First-principles data

1. Ta2Ge in I4/mmm, No. 139, lattice fixed to that of Ta2Sn: HSE06 hybrid DFT elastic constant C13 60.10 GPa, elastic constant C33 284.8 GPa, elastic constant C44 59.02 GPa, Poisson's ratio (Hill average) 0.256, longitudinal speed of sound in a polycrystal 4.162 km/s, transverse speed of sound in a polycrystal 2.384 km/s
2. Zn3Mg3Se5Te in C2/m, No. 12: r2SCAN meta-GGA energy of formation -0.9 eV per atom
3. gamma-lead tetragermanate, uniaxially strained by +2.4% along [100]: GW (G₀W₀@r2SCAN) theoretical smallest direct gap 5.480 eV
4. Ca2Co2CuO5 in Amm2, No. 38: PET-OMat-S (machine-learned potential) volume 12 Å³ per atom
5. Pb5Ge4Si7 in Pm: GGA-PBEsol volume 26 Å³ per atom
6. LuFeNO in P4/mmm, No. 123: GGA-PBEsol elastic constant C12 104.1 GPa, elastic constant C13 91.40 GPa, elastic constant C33 460.1 GPa, elastic constant C44 97.00 GPa, largest spin moment on one atom 3.284 μB, Poisson's ratio (Hill average) 0.246
7. Zn4SSe3 in Pmm2, No. 25: r2SCANh theoretical smallest direct gap 2.611 eV
8. Al5GaP5As in Pmm2, No. 25: SevenNet-l3i5 (machine-learned potential) elastic Debye temperature 449.2 K
9. Mn2HfTeO8 in Cmmm, No. 65, FM: r2SCAN meta-GGA (remark: doubtful: it relaxed to a cell whose proportions differ from the given one's by over 8%) largest spin moment on one atom 3.754 μB
10. CsSrH3 in Pm-3m, +2% uniaxial strain along [001], other dimensions held: GGA-PBEsol energy relative to the unstrained cell 1.121 meV/atom, uniaxial stress, positive in tension 0.890 GPa
11. Mg2ZnCdO4 in P1, No. 1, P1-ordered: SevenNet-0 (machine-learned potential) shear modulus (Hill average) 57.48 GPa, Young's modulus (Hill average) 152.6 GPa, highest zone-centre vibration of the computed cell 524.7 cm⁻¹, energy relative to the C2/m order 0.132 meV/atom, Poisson's ratio (Hill average) 0.327, longitudinal speed of sound in a polycrystal 6.344 km/s
12. TlGaSSe in P3m1, No. 156, uniaxially strained by +2.25% along [1-100]: r2SCAN+D3(BJ) volume 26 Å³ per atom